DFT results

zinc sulphide (R3m, No. 160), under biaxial strain of +3% in the (0001) plane | r2SCAN+D3(BJ)-ATM | strain energy: 17.00 meV/atom | mean in-plane stress σ∥ (positive = tensile): 4.499 GPa
Al3AsGaN3 (Cm, No. 8), under 4 GPa | PBEsol | wavenumber of the lowest-lying optical phonon at the Brillouin zone centre (negative if imaginary): 96.18 1/cm
Al4NAs3 (Amm2), +0.5% biaxial strain in the (001) plane | r2SCAN | atomic volume: 19.3 Å³/atom
InPt2SbTi2 (I-42d, No. 122) | LDA | heat of formation: -0.73 eV per atom
NiMoP2 (P63/mmc) | optB88-vdW | near-Fermi-level density of states (DOS, window half-width ≈ 0.2 eV): 0.320 states/eV per atom
N3TaV2 (P4/mmm, No. 123), in the unit cell of TaNb2N3 | HSE06 | near-Fermi-level density of states (DOS, window half-width ≈ 0.2 eV): 0.297 states/eV per atom | degree of spin polarisation around EF: 0.22 % | highest spin moment of any atom: 1.814 μB
AgCaP (P63/mmc, No. 194) | HSE06 | calculated electronic band gap: 0.83 eV
Sc2Zn (I4/mmm, No. 139) | r2SCAN | phonon-limited basal-plane resistivity at 300 K: 79.50 micro-ohm cm | ρc (phonon-limited, 300 K): 53.46 micro-ohm cm | electron-phonon coupling parameter: 0.407 | mean free path of electrons at 300 K: 2.900 nm
Hg4SSeTe2 (R3m, No. 160) | Stillinger-Weber (force field) (remark: without LO-TO splitting) | ω_max(Γ): 324 1/cm
Al3GaIn2N6 (P31m, No. 157) | PBEsol | heat of formation: -0.76 eV per atom
zirconium(IV) sulfide (R-3m, No. 166), under biaxial strain of +2% in the (0001) plane | PBE0 | calculated minimum direct energy gap: 2.958 eV
Hg4MgSTe4 (Imm2, No. 44), [001] axis strained by -3%, remaining dimensions unchanged | HISS | calculated electronic band gap: 0.74 eV